Computed values

(100) B2 ScPd surface, Sc termination above Pd and, on the other side, Pd termination above Sc
functional: r²SCAN
surface energy γ̄ (mean of top and bottom surfaces): 1.72 J m-2
tensile surface stress averaged over both faces and all in-plane directions: 0.8 N/m

(001) Y3Ni2Ge3 surface [Cmcm], YGe termination above Y and, on the other side, Y termination above Ni
functional: r²SCAN
surface energy γ̄ (mean of top and bottom surfaces): 1.23 J m-2
tensile surface stress averaged over both faces and all in-plane directions: 1.2 N/m

(100) Ba3Sb2O surface [Pbam], O termination above Ba and, on the other side, Ba termination above Sb
functional: r2SCAN+rVV10
surface energy γ̄ (mean of top and bottom surfaces): 0.72 J m-2
E_SS − E_V (filled surface states): 0.27 eV
tensile surface stress averaged over both faces and all in-plane directions: 1.0 N/m

(0001) GaAlO3 surface [R32], Ga termination above 3 O and, on the other side, Al termination above 3 O
functional: r²SCAN
surface energy γ̄ (mean of top and bottom surfaces): 1.52 J m-2
E_SS − E_V (filled surface states): 0.20 eV
E_CBM − E_SS (lowest unoccupied surface state): 0.37 eV
tensile surface stress averaged over both faces and all in-plane directions: -3.5 N/m

La2RhCuZn4 [Amm2], (001) surface, ending in half a plane of La over La, 2 Zn and Rh and, on the other side, ending in half a plane of La over 2 Zn and Cu
functional: r²SCAN
surface energy γ̄ (mean of top and bottom surfaces): 1.10 J m-2
tensile surface stress averaged over both faces and all in-plane directions: 1.0 N/m

Nb3S5 [P1], (001) surface, ending in Nb over S and S and, on the other side, ending in S over S, Nb and S
functional: r²SCAN
surface energy γ̄ (mean of top and bottom surfaces): 1.10 J m-2
tensile surface stress averaged over both faces and all in-plane directions: 0.1 N/m

(111) ordered TiGe0.5Si0.5 surface [Amm2], Si termination above Ti and, on the other side, Ge termination above Ti
functional: r²SCAN
surface energy γ̄ (mean of top and bottom surfaces): 1.33 J m-2
tensile surface stress averaged over both faces and all in-plane directions: 2.4 N/m

Ba2CaOsO6 [Fm-3m], (111) surface, ending in Ba over 3 O and, on the other side, ending in Ca over Ba
functional: r²SCAN
surface energy γ̄ (mean of top and bottom surfaces): 1.19 J m-2
tensile surface stress averaged over both faces and all in-plane directions: 1.2 N/m

(100) Nb3VO8 surface [Cm], O termination above Nb
functional: r²SCAN
surface energy γ̄ (mean of top and bottom surfaces): 1.09 J m-2
tensile surface stress averaged over both faces and all in-plane directions: -1.0 N/m

La8SnBi5 [I-4], (001) surface, ending in 2 La over 2 Bi and, on the other side, ending in Sn over 2 La
functional: r2SCAN+rVV10
surface energy γ̄ (mean of top and bottom surfaces): 0.97 J m-2
tensile surface stress averaged over both faces and all in-plane directions: 0.3 N/m

(010) TmNiGa4 surface [Cmcm], 2 Ga termination above Ga and, on the other side, Ga termination above Tm
functional: r²SCAN
surface energy γ̄ (mean of top and bottom surfaces): 1.28 J m-2
tensile surface stress averaged over both faces and all in-plane directions: 1.3 N/m

La3Cu2Al3 [Cmcm], (001) surface, ending in La over Cu and, on the other side, ending in LaAl over La
functional: r²SCAN
surface energy γ̄ (mean of top and bottom surfaces): 0.90 J m-2
tensile surface stress averaged over both faces and all in-plane directions: 0.7 N/m